Task: estimate the DFT-HSE06 result for interstitial O near the a-HfO2/a-SiO2 interface (in amorphous SiO2, 0.7 Å from interface 2, coordinated by 1 Hf and 1 Si in charge state 0 and by 2 Hf and 1 Si in charge state -2) (remark: one site in one model; shallow levels aren't counted; the defect moves or rebonds away from this site; its depth differs with its charge).
Answer: stable defect charge at EF − EV = 0, with EV that of a-HfO2 0.00 e and thermodynamically stable charge state for EF at the a-HfO2 CBM -2 e

Q: What does DFT-HSE06 give for oxygen vacancy near the a-HfO2/a-Al2O3 interface (z = 4.2 Å into a-Al2O3 (z = 0 at interface 2), bonding neighbors: 3 Al) (remark: one site in one model; shallow levels aren't counted; a nearby site is lower; a lower state of another sort isn't counted; a lower structure may be missing)?
A: The stable defect charge at EF − EV = 0, with EV that of a-HfO2 is 2 e and the thermodynamically stable charge state for EF at the a-HfO2 CBM is 0.00 e.